Q: What does r²SCAN give for Ir4La2LiGe3 (P-4m2)?
A: The L* (CIELAB colour) is 77, the a* (CIELAB colour) is -4, the b* coordinate in CIELAB colour space is 1 and the CIELAB chroma is 4.

Task: estimate the r²SCAN result for MgIrSn4 (I4/mcm).
Answer: L* (CIELAB colour) 82, a* (CIELAB colour) 1, b* coordinate in CIELAB colour space 2 and CIELAB chroma 2